First-principles data

the bcc Mo(110) / 7 atomic planes of N-terminated WC-type TaN(0001) / bcc Mo(110) junction, listed from the bottom up, matched at 15:14:15 surface cells, strained by up to 0.9%, close-packed rows parallel
functional: DFT-r2SCAN
remark: an idealized interface
interlayer spacing between the TaN and the upper Mo: 1.42 Å
minimum N-Mo distance at the interface between the TaN and the upper Mo: 2.13 Å
minimum Ta-Mo distance at the interface between the TaN and the upper Mo: 2.82 Å

amorphous Si3N4 with 4.3 NH2 and 4.3 NH per nm², Cl atom (in Cl3Hf; bonded to Hf; one of 3 alike) of the adsorbed product of the step N-H* + HfCl4 → N-HfCl3* + HCl, coverage 0.86 per nm²
functional: PBEsol ΔSCF on r²SCAN+rVV10 geometries
remark: not checked against measurements; one small patch, and a learned potential made the glass; the surface is metastable, as it has a lower form; the product may have lower forms
E_B(Cl 2p3/2) − E_B(Cl 2p3/2, Cl bonded to Hf in HfCl4 gas): -3.52 eV

H-terminated Ge(001)-(2×1), reaction PH3(g) + H* → PH2* + H2(g) (exchange with a surface group; the two bonds swap partners) at a surface Ge atom, slab model with a 2.56 nm² lateral cell
functional: r²SCAN+rVV10
bond distance of the new P-Ge bond in the product state: 2.34 Å

5-atom palladium cluster on the (0001) surface of ruthenium, most stable cluster geometry obtained, surface reaction not included
functional: RPBE
remark: the same calculation in r2SCAN+rVV10 missed its lab check
energy released per atom when isolated adatoms aggregate into the cluster (positive if exothermic): 0.19 eV
binding energy per atom relative to free atoms (positive = bound): 3.26 eV
binding energy relative to separate adsorbed clusters of 3 and 2 atoms (positive if bound): 0.42 eV

Re at the Σ3 (110) twist grain boundary in bcc Mo, one solute atom per 0.84 nm²
functional: DFT-PBEsol
remark: only its sign in r2SCAN was checked against measurements
Rice-Wang ΔW_sep per solute, most favorable free-surface site on either side of the fracture (< 0 embrittling): 0.14 eV

gaseous NH⁺, cation of: imidogen
functional: ωB97M-V//ωB97X-D3(BJ)
remark: a ground state's spin is unsure
ground-state 2S + 1 value: 2

CuAu-I ordered InGaAs2 in P-4m2, no. 115, In vacancy, M_tot = 2 μ_B at q = -1, M_tot = 1 μ_B at q = -2
functional: DFT-HSE06
remark: such barriers missed their lab check, and real ones can be far lower
height of the crossing point above the initial-state minimum in the configuration coordinate diagram, electron capture at q = -1: 0.00 eV
ΔE_b for e⁻ capture (Marcus), initial charge state -1: 0.00 eV
non-radiative hole-capture barrier by Marcus theory, starting from charge state -2: 0.18 eV

amorphous In-Ga-Zn oxide (In:Ga:Zn = 10:1:1), O atom (bonded to 4 In; 2.99 Å from the defect) at an O vacancy (charge +2; the missing O was bonded to 3 In and 1 Zn; nearest metals In at 2.5 Å, In at 2.5 Å, In at 2.6 Å, Zn at 2.7 Å and In at 3.3 Å)
functional: DFT-r2SCAN
remark: not checked against measurements; a learned potential made the glass; without the cell's charged background, about 0.2 eV higher per unit of positive charge; with the core hole its sign may differ
initial-state O 1s binding energy relative to the average for oxygen in the defect-free film: 0.12 eV
change in the atom's initial-state O 1s binding energy on introducing the defect: -0.10 eV

cubic yttrium(III) oxide, N-vacancy pair (N(O)–V(O)), lowest-energy structure taken separately for each charge
functional: DFT-r2SCAN
remark: not checked against measurements
relaxation volume in charge state -1 with the Fermi level at the valence band maximum: 5.3 Å^3
relaxation volume at charge -1, Fermi level at the bottom of the conduction band: 0.9 Å^3
(dE_f/dε_∥)_min over orientations, (001) biaxial strain, tension positive, q = -1, E_F = E_VBM: -63 meV/%
upper bound over defect orientations of the formation energy change per unit tensile biaxial strain in the (001) plane, charge -1, Fermi level at VBM: -40 meV/%
rate of change of the formation energy with uniaxial-stress tensile strain along [110], q = -1, Fermi energy at the valence band edge, lowest value over orientations: -34 meV/%
max. dE_f/dε over orientations (uniaxial stress ∥ [110], tensile ε > 0, q = -1, E_F = E_VBM): -2 meV/%

gas-phase dissociative ionization e⁻ + W(OMe)4 → W(OMe)3⁺ + OCH3 + 2 e⁻
functional: ωB97M-V//ωB97X-D3(BJ)
remark: not checked against measurements
thermochemical reaction threshold ΔE(0 K): 9.47 eV

dissociative electron ionisation of an isolated HN3 molecule into N2⁺, neutral NH and 2 outgoing electrons, parent molecule: hydrazoic acid
functional: B2GP-PLYP-D3(BJ)//ωB97X-D3(BJ)
remark: this method's mean absolute error is over its lab check's limit
thermochemical reaction threshold ΔE(0 K): 16.25 eV

Al at the (114)[1-10] Σ9 STGB of fcc Cu, dopant on Cu site, 3.69 dopant atoms/nm²
functional: DFT-r2SCAN
remark: a lower structure may exist
minimum Al-Al internuclear distance: 2.53 Å
minimum Al-Cu internuclear distance: 2.65 Å
Δδ_n (normal expansion, relative to clean GB): 0.04 Å

electron-impact ion-pair formation from gas-phase CF3NO giving rearranged CF3N⁺ and O⁻, parent molecule: trifluoronitrosomethane
functional: r²SCAN-D4//ωB97X-D3(BJ)
remark: not checked against measurements
thermochemical reaction threshold ΔE(0 K): 14.41 eV

AlN(0001) with a mixed termination of 75% Al–NH2 and 25% Al–NH3, after F replaces 1.0 × 10¹⁴ NH2 per cm², periodic surface cell, 1.00 nm² in area
functional: rev-vdW-DF2//r²SCAN+rVV10
remark: the polar slab has an unscreened field
shift of the vacuum level from the unmodified surface, relative to the potential deep in the slab: 0.36 eV

low-quartz SiO2 (0001) surface covered with geminal silanols at 9.7 OH groups per nm², etch step (*O)2Si(OH)2 + H3PO4(g) → (*O)Si(OH)2(OPO(OH)2) + *OH (H3PO4 breaking the Si-O back bond), simulation box with 1.44 nm² in-plane area
functional: transition-state theory on HSE06-D3(BJ)//r²SCAN+rVV10 with a CCSD(T) cluster correction
remark: r2SCAN+rVV10 missed its lab check on barriers
log₁₀ of the barrier-crossing rate (s⁻¹ per free site) from the gas phase at 250 °C and 1 Torr: -11.1
log₁₀ of the barrier-crossing rate (s⁻¹ per free site) from the gas phase at 600 °C and 1 Torr: -7.0
log₁₀[k(25 °C)/s⁻¹] for reaction from the adsorbed complex: -22.4
log₁₀[k(250 °C)/s⁻¹] for reaction from the adsorbed complex: -8.0
log₁₀[k(600 °C)/s⁻¹] for reaction from the adsorbed complex: -0.3

the gas-phase reaction InMe2(tBu) → InHMe2 + Me2C=CH2
functional: ωB97M-V//PBE0-D3(BJ)
remark: not checked against measurements
molar enthalpy of reaction, Δ_rH_m, at 298 K: 67.5 kJ/mol
reaction Gibbs energy, Δ_rG, at T = 298 K and p = 1 bar: 23 kJ/mol
reaction Gibbs energy, Δ_rG, at T = 500 K and p = 1 bar: -9 kJ/mol
reaction Gibbs energy, Δ_rG, at T = 700 K and p = 1 bar: -41 kJ/mol

Si3Ge (P-4m2) with Al on 6.25% of the Ge sites (7.5×10²⁰ cm⁻³), ordered alloy, periodic array of neutral dopants, at the undoped r2SCAN lattice, no spin-orbit coupling
functional: TASK on r²SCAN geometries
remark: not checked against measurements
hole–dopant scattering potential (rms matrix element × cell volume) for states 0.57 Å⁻¹ apart and 0.32 eV from the band edge: 83 eV Å³

CHC adsorbed on Co/Si-terminated CoSi(100) precovered with 12.8 Si per nm², 1.17 nm² cell
functional: optB88-vdW//rev-vdW-DF2
remark: the same calculation in rev-vdW-DF2 missed its lab check on clean surfaces
E_form using CH4 gas and H2 gas as references: 3.27 eV
E_ads − E_ads(clean surface), positive if weaker: 0.05 eV

two-atom system of uncharged Cl and Xe in free space, lowest electronic state found, relative to the separated-atom limit
functional: scalar-relativistic MP2
remark: not checked against measurements
interaction potential at an internuclear distance of 0.9 Å: 256.2 eV
interaction potential at an internuclear distance of 1 Å: 176.6 eV
interaction potential at an internuclear distance of 1.1 Å: 122.9 eV
interaction potential at an internuclear distance of 1.2 Å: 84.69 eV
interaction potential at an internuclear distance of 1.3 Å: 57.68 eV
interaction potential at an internuclear distance of 1.4 Å: 39.27 eV

wurtzite-phase Al0.75Sc0.25N (0001) layer between two grounded C-terminated TaC (111) contacts, idealized single-domain stack with sharp interfaces, film of 8 cation planes with minority cations ordered in zigzag chains, its in-plane lattice imposed on TaC (NaCl prototype)
functional: LDA on r²SCAN+rVV10 geometries
remark: the same calculation in HSE06 missed its lab check
electron injection barrier at the electrode from which the polarization points away: 1.73 eV
conduction-band offset from the electrode Fermi level (P toward the interface): 2.41 eV
Φ_p (P pointing away from the interface): 1.90 eV
hole barrier height for polarization directed toward the interface: 1.23 eV

In-Ga-Zn oxide (amorphous, 1:3:6 metal atomic ratio), metal with a share of the trapped electrons at an O vacancy holding one H (charge -1; with two electrons trapped on metals)
functional: r²SCAN ΔSCF
remark: not checked against measurements; a learned potential made the glass; without the cell's charged background, about 0.2 eV higher per unit of positive charge; most sites may ionize in a larger cell; some sites include a lasting rearrangement of the glass; most sites are probably less stable than at charge +1
mean Zn 2p core-level binding-energy shift over 9 Zn sites (relative to the Zn mean in the defect-free film): -0.12 eV
minimum Zn 2p core-level shift (CLS) across 9 Zn sites, referenced to the mean Zn binding energy in the defect-free film: -0.75 eV
Zn 2p core-level binding energy shift relative to the Zn average in the defect-free film (maximum over 9 sites where the atom is Zn): 0.38 eV

HfZrO4 in Pc, Mn on Hf's site, net spin 2 μB at charge +1 and 3 μB at charge 0
functional: DFT-HSE06
remark: the spin is unsure; may be a broken-symmetry spin state
total mass-weighted distortion ΔQ (+1/0): 3.21 amu^½ Å
peak atomic displacement for the +1/0 charge-state pair: 0.18 Å

S-decorated O vacancy near the interface of amorphous SiO2 on amorphous InGaZnO4 (interface model 2), 1.7 Å into the a-SiO2 from interface 1
functional: DFT-HSE06
remark: one site in one model; not checked against measurements
E_b(S) at constant q = 0 (vs. free S atom, E_b > 0 means bound): 5.24 eV
energy required to remove the S atom to a free atom, with the Fermi level at the CBM of amorphous InGaZnO4: 5.24 eV

missing Si atom close to the SiO2/Si(110) heterointerface, 4.7 Å deep on the Si side of interface 1, 4 Si bonds at the site
functional: DFT-r2SCAN
remark: one site in one model; one charge is only metastable; a nearby site is lower; a lower state of another sort isn't counted; the same calculation in HSE06 missed its lab check
thermodynamic transition level ε(+2/+1) relative to the Si valence band maximum: -0.33 eV
thermodynamic transition level ε(+1/0) relative to the Si valence band maximum: -0.26 eV

melt-quenched amorphous InGaZnO4 (quench rate 3 K/ps), Ga atom (bonded to 4 O; 2.56 Å from the defect) at interstitial H (charge +1; as a hydroxyl; nearest metals Ga at 2.3 Å, Zn at 2.4 Å, Zn at 2.5 Å, Ga at 2.6 Å and Zn at 3.2 Å)
functional: HSE06 on r²SCAN geometries
remark: such values missed their lab check; a learned potential made the glass
nuclear quadrupole coupling constant C_Q of ⁷¹Ga: 32.0 MHz

H3PO4-assisted hydrolysis of the Si–O bond in the SiO2 cluster model SiF3-OSi(OH)3 in aqueous solution, plus 3 explicit H2O, etchant conc. 1 M, proceeding associatively
functional: r²SCAN-D4/SMD//B3LYP-D4
remark: this method missed its lab check
complexation free energy at 25 °C (reactant complex minus separated reactants): 3.4 kJ/mol
Gibbs free energy of the first intermediate (adduct) relative to the separated reactants at 25 °C: 4.4 kJ/mol
G_rel(TS2) at 25 °C (Si–O bond making, isolated reactants = 0): 30.3 kJ/mol
G(INT2, adduct) − G(separated reactants) at 25 °C: 16.7 kJ/mol
relative Gibbs energy of intermediate 3 (adduct, 25 °C, separated reactants = 0): 25.2 kJ/mol
relative Gibbs energy of TS4 (Si-O bond breaking, 25 °C, separated reactants set to zero): 35.7 kJ/mol

vacuum-separated HfO2 (110) slab containing 6 cation planes and constructed from the tetragonal structure (space group P42/nmc), Miller indices referred to a 3.6 × 3.6 × 5.2 Å cell, under -3% biaxial strain, clean surfaces
functional: r²SCAN+rVV10
remark: the same calculation in HSE06 missed its lab check; it may have no barrier to the lower form; only metastable; the k-mesh can miss a band edge
IP (bulk VBM, average of both sides): 8.43 eV

monoclinic ZrO2(-111) hydroxylated to 4.5 bridged OH groups/nm², Hf atom (in C7H11HfN; bonded to N and 5 C, and to 2 O of the surface) of the adsorbed product of the step O-H* + O-Hf(C5H5)(NMe2)2* → (O)2Hf(C5H5)(NMe2)* + HNMe2 (earlier: HfCp(NMe2)3 binds at O-H and loses NMe2 as HNMe2), coverage = 0.75/nm2
functional: r²SCAN ΔSCF on r²SCAN+rVV10 geometries
remark: its lab check passed, but had no case like this; its calibration, in a metal, may not carry over; the product may have lower forms; less sure for a transition metal in a compound
hafnium 4f7/2 ionisation energy referred to the adsorbate-free surface's vacuum level after calibration against a single measured line: 20.51 eV

TiBe12 (titanium dodecaberyllide) in I4/mmm, no. 139, relaxed using the r2SCAN functional
functional: DFT-HSE06
specific Sharvin conductance, (001) plane: 0.778 ×10¹⁵ S/m²
specific Sharvin conductance, (100) plane: 0.477 ×10¹⁵ S/m²
specific Sharvin conductance, (110) plane: 0.506 ×10¹⁵ S/m²
specific Sharvin conductance, (101) plane: 0.725 ×10¹⁵ S/m²
specific Sharvin conductance, (111) plane: 0.692 ×10¹⁵ S/m²

H2O2 on the 2×1 Si(100) surface, each dimer half OH- and half H-terminated, with the OH ends all on one side of the row, molecular adsorption, coverage 0.85 nm⁻²
functional: r²SCAN+rVV10
remark: at best metastable, as a reacted form is lower in r2SCAN+rVV10
distortion energy of the surface on adsorption: 0.09 eV
adsorbate preparation energy: 0.02 eV
interaction energy (E_int) of the distorted fragments, adsorbate and surface: -0.89 eV
change in nonlocal dispersion energy on adsorption: -0.16 eV
ΔZPE of adsorption: 0.06 eV
ω_max of the adsorbate (harmonic): 3691 cm⁻¹

the aqueous equilibrium [GeF3(OH)(H2O)2] + HF ⇌ [GeF4(H2O)2] + H2O
functional: PBE0-D3(BJ)/SMD//B3LYP-D4 with 12 explicit outer waters
remark: not checked against measurements, and ωB97M-V/SMD's mean absolute error on binding constants is 1.8 log units
log K at 25 °C: 3.7

CFCCHC(CF2)O adsorbed on Al-terminated θ-CuAl2(001)
functional: rev-vdW-DF2
remark: this method missed its lab check
energy of formation from H2O(g), CH4(g), HF(g) and H2(g): 7.16 eV